rigid-ion Morse (force field) run on SiGeO4 [I41md] finished: mixing enthalpy with respect to P42/mnm GeO2 and P42/mnm SiO2 = 17.89 meV atom⁻¹